1. SrCoF6 [R-3]: r²SCAN+U formation energy per atom -2.72 eV atom⁻¹